Computed values

Ba₂CuSn₃ in No. 69, (0 1 2) slab | r2SCAN | γ_surf: 0.60 J/m2
CaTl3 in Pm-3m | Eliashberg theory (on r2SCAN's linear response, with PBEsol's spin-orbit correction) | Sommerfeld coefficient γ (r2SCAN, SOC-corrected where applicable): 5.17 mJ/(mol K²) | anisotropic Eliashberg Tc with the r2SCAN functional (incl. SOC correction, if any): 0.9 K | EPC constant λ (r2SCAN, SOC-corrected where applicable): 0.60 | Tc (iso. Eliashberg, r2SCAN, incl. any SOC correction): 0.9 K | clean-limit London penetration depth (r2SCAN, with any spin-orbit correction): 44 nm | r2SCAN superconducting coherence length in the clean limit, including any spin-orbit correction: 975 nm